At the r2SCAN+rVV10 level, ordered Na0.75Li0.25BiO3 (space group P21/m) shows a net magnetic moment of 0.0 μB per atom. According to r2SCAN+rVV10, against HSE06's band edges, interstitial H in AuPO3 (space group C2/c) has a defect's donor level, below the conduction-band bottom of 2.25 eV, a defect's acceptor level, above the valence-band top of 0.79 eV, a defect's deepest level, from the nearer band edge of 0.79 eV and a formation energy of interstitial H⁺ at the valence-band top of 0.83 eV. At the DFT-r2SCAN level, NiPt2Te3 (space group C2/m) shows a shear modulus of 17 GPa and a Young's modulus of 45 GPa. At the DFT-r2SCAN level, Rb32AcTi7O31F (space group P1) shows a volume of 22 Å³ per atom. At the DFT-r2SCAN level, Cr6C5 (space group C2/m) shows a density of 5.87 g/cm³, an energy above competing phases of 38 meV/atom, a cohesive energy of 5.33 eV/atom and a states at Fermi level of 0.47 per eV per atom. According to the study of a defect in DD-RSH-CAM (with r2SCAN+rVV10's lattice and size correction), H at an interstitial site (H_i) in GaAlGe5O13 (space group P-1) has a formation energy of interstitial H⁺ at the valence-band top, from H2 gas, by DD-RSH-CAM of -3.50 eV. According to DFT-r2SCAN, BaMo6O12 (space group R-3) has a formation energy of -2.2 eV per atom. According to DFT-r2SCAN, the (011) facet of orthorhombic RhGe has a surface energy of 1.3 J/m².